Calculated properties

[r2SCAN+rVV10 shifted to the HSE06 gap] C18H8N2 (P21/c): calculated onset–gap separation (E_onset − E_gap) = 0.01 eV, absorption threshold for vertical transitions at α = 10 μm⁻¹ = 2.68 eV, α_direct at λ = 589 nm = 0.00 per μm, ideal solar cell efficiency for a 0.5 μm thick absorber with direct absorption only = 9.2 %
[r2SCAN shifted to the HSE06 gap] LiPtF5 (No. 15): calculated onset–gap separation (E_onset − E_gap) = 0.80 eV, absorption threshold for vertical transitions at α = 10 μm⁻¹ = 3.63 eV, α_direct at λ = 589 nm = 0.00 per μm, ideal solar cell efficiency for a 0.5 μm thick absorber with direct absorption only = 3.1 %